* ordered Ta₁.₅Nb₀.₅CAs in P3m1, no. 156: DFT (r2SCAN) shear modulus 136 GPa, Young's modulus 341 GPa, Poisson ratio 0.25, density 11.8 g/cm³, hydrostatic bulk modulus 227 GPa, universal anisotropy index 0.29